Simulation summary

Our DFT code (PBE-D3) predicts that the CBr₂(CH₃)(CN) model has a lattice energy of 65.4 kJ/mol and a molar volume of 86.9 cm³/mol.

VASP (PBE-MBD) gives the SiH₂Br₂ model a lattice energy of 40.3 kJ/mol and a molar volume of 68.8 cm³/mol.